According to DFT-r2SCAN, a (01-12)-oriented Al13 Ga2 La15 O48 Pb2 surface (space group R3) (remark: may be polar) has a surface energy σ of 1.55 J/m2.
According to DFT-HSE06, Li7 N6 Y1 Zr2 (space group P-31m) has a calculated E<sub>gap</sub> of 2.63 eV.
According to HSEsol, SrGeO<sub>3</sub> (strontium metagermanate) (space group P-1) has an enthalpy of formation of -2.44 eV/atom.
According to DFT-r2SCAN, Al7 Dy3 Os4 Zn5 (space group P6<sub>3</sub>/mmc) has a crystallographic density D<sub>x</sub> of 9.25 g/cc, a decomposition energy (negative if stable) of 122 meV per atom and a DOS at E<sub>F</sub> of 0.56 per eV per atom.